Computed values

compound  system  theory  remark  result
slab model of the tetragonal HfO₂ (101) surface (P42/nmc, free-standing, 5 cation layers)  indexed on a 3.6 × 3.6 × 5.2 Å cell, with 1 × (O added as a peroxide) on each face per 45 Å² cell  one-shot HSE06 on r2SCAN+rVV10 orbitals and geometries  not checked against measurements; the k-mesh can miss a band edge  electron affinity (from the bulk band edge, mean of both faces) 2.64 eV
free-standing (100) slab of antipolar orthorhombic (Pbca) ZrO₂ with 6 cation layers  indexed on a 10.1 × 5.3 × 5.1 Å cell, with 1 × (O replaced by 2 F) on each face per 27 Å² cell  r2SCAN+rVV10  not checked against measurements; the k-mesh can miss a band edge  electron affinity (from the bulk band edge, mean of both faces) 4.64 eV
freestanding rutile-type TiO₂ (P42/mnm) nanosheet with (100) faces and a thickness of 6 cation layers  at -2% biaxial strain, bare  one-shot HSE06 on r2SCAN+rVV10 orbitals and geometries  not checked against measurements; one-shot gaps come out too wide in this compound; the k-mesh can miss a band edge  electron affinity (from the bulk band edge, mean of both faces) 4.67 eV
unsupported (2̄01) thin film of β-phase (C2/m) Ga₂O₃ with a thickness of 6 cation layers  indexed on a 12.2 × 3.0 × 5.8 Å cell, 2×1 cell, with 4 H2O taken up on each face per 45 Å² cell  r2SCAN+rVV10  not checked against measurements; some molecules are loosely bound and turn easily; sensitive to the arrangement of H; the k-mesh can miss a band edge  electron affinity (from the bulk band edge, mean of both faces) 4.17 eV
unsupported (001) nanosheet comprising 4 cationic layers of orthorhombic Pca21-Hf₀.₅Zr₀.₅O₂  polar axis c, Hf and Zr in alternate planes, with 2 H2O taken up on each face and 1 × (H⁺ taken off on the positive face and H⁺ added on the negative face) per 26 Å² cell  one-shot HSE06 on r2SCAN+rVV10 orbitals and geometries  not checked against measurements; sensitive to the arrangement of H; the k-mesh can miss a band edge  electron affinity (from the bulk band edge, polarization's positive face) 1.00 eV; electron affinity (from the bulk band edge, polarization's negative face) 0.58 eV
2-cation-layer free-standing (0001) slab of hexagonal wurtzite AlN (P63mc)  2×2 cell, with 3 × (F⁻ added on the positive face and H⁺ added on the negative face) per 33 Å² cell  one-shot HSE06 on r2SCAN+rVV10 orbitals and geometries  not checked against measurements; sensitive to the arrangement of H; the k-mesh can miss a band edge  electron affinity (from the bulk band edge, polarization's positive face) 4.29 eV; electron affinity (from the bulk band edge, polarization's negative face) -0.13 eV
free-standing α-Al₂O₃(112̄0) slab (corundum, R3̄c) with 6 cation layers  indexed on a 4.8 × 4.8 × 13.0 Å cell, with 2 × (O replaced by 2 F) on each face per 36 Å² cell  one-shot HSE06 on r2SCAN+rVV10 orbitals and geometries  not checked against measurements; the k-mesh can miss a band edge  electron affinity (from the bulk band edge, mean of both faces) 2.31 eV
a free-standing (110) film of 8 cation layers cut from cubic (fluorite, Fm-3m) CeO2  with 1 H2O taken up on each face per 42 Å² cell  one-shot HSE06 on r2SCAN+rVV10 orbitals and geometries  not checked against measurements; sensitive to the arrangement of H; one-shot gaps come out too wide in this compound; the k-mesh can miss a band edge  electron affinity (from the bulk band edge, face with the higher vacuum level) 2.49 eV; electron affinity (from the bulk band edge, face with the lower vacuum level) 2.45 eV